Simulation summary

Sc4In2O [I4/mmm], neutral Sc-on-In antisite, 35-atom cell, from the pure elements
functional: DFT-r2SCAN
formation energy: 2.98 eV

Hf₆Ir₅Rh [P-1], neutral Ir on the Hf site (site 1 of 3), 24-atom cell, μi = μi(pure element)
functional: AM05
remark: doubtful: it includes the strain energy of another functional's geometry
formation energy: 3.10 eV

Ti₃WMo₂B₄ [Amm2], neutral Mo vacancy, 30-atom cell, μi = μi(pure element)
functional: DFT-r2SCAN
formation energy: 4.68 eV

Ni6AgS8 [R-3], neutral S interstitial, 30-atom cell, from the pure elements
functional: DFT-PBEsol
formation energy: 1.50 eV

Cu₁₁Sb₃ [Pm], neutral Cu vacancy (site 2 of 11), in the copper-rich limit, using a cell of 28 atoms
functional: DFT-r2SCAN
formation energy: -0.14 eV

SrIr₂In₉ [P6/mmm], neutral In vacancy (10-fold site), 36-atom cell, μi = μi(pure element)
functional: DFT-PBEsol
formation energy: 0.90 eV

Ga4Al4Te3Se5 [P3m1], neutral Se vacancy (site 3 of 5), 48-atom cell, from the pure elements
functional: r²SCAN+D3(BJ)-ATM
formation energy: 4.15 eV

Ti₂NbRu₆Al₃ [C2/m], neutral Ti on the Ru site (next to 4 Al, 1 Nb and 3 Ti), 24-atom cell, μi = μi(pure element)
functional: r²SCAN+D3(BJ)-ATM+SOC
remark: doubtful: it includes the strain energy of another functional's geometry
formation energy: 0.77 eV

Mg₆CrNiO₈ [P4/mmm], neutral O vacancy (next to 1 Cr, 4 Mg and 1 Ni), 32-atom cell, μi = μi(pure element)
functional: DFT-PBEsol
formation energy: 5.33 eV

HfRhSn [P-62c], neutral O interstitial defect, 36-atom cell, μi = μi(pure element)
functional: MACE-MPA-0 (machine-learned potential)
formation energy: -3.25 eV

Ba8RhPtAg2 [P2/m], neutral Ba vacancy (next to 2 Ag and 1 Rh), 24-atom cell, from the pure elements
functional: r²SCAN+SOC
remark: doubtful: it includes the strain energy of another functional's geometry
formation energy: 1.78 eV

YTaGe [I4/mmm], neutral Ta self-interstitial, 30-atom cell, μi = μi(pure element)
functional: WC
remark: doubtful: it includes the strain energy of another functional's geometry
formation energy: 4.22 eV

platinum ditelluride [Pa-3], neutral Te vacancy, in the platinum-rich limit, using a cell of 24 atoms
functional: DFT (LDA)
remark: doubtful: it includes the strain energy of another functional's geometry
formation energy: 1.66 eV

YPtAuIn [F-43m], neutral Y on the Pt site, 32-atom cell, μi = μi(pure element)
functional: DFT-PBEsol
formation energy: 1.61 eV

YInSe3 [R-3], neutral In interstitial, 30-atom cell, from the pure elements
functional: DFT-PBEsol
formation energy: 0.87 eV

Rb2FeI4 [P21], neutral I vacancy (site 1 of 4), 28-atom cell, from the pure elements
functional: DFT-PBEsol
formation energy: 2.05 eV